With PBE0, we obtain for ordered Sc0.5Al0.5N (P4/mmm, #123) a computed E_gap of 2.57 eV.